compound, space group, method, volume [Å³/atom]
Hf2TaNbRe2, C2/m, SevenNet-0 (machine-learned potential), 19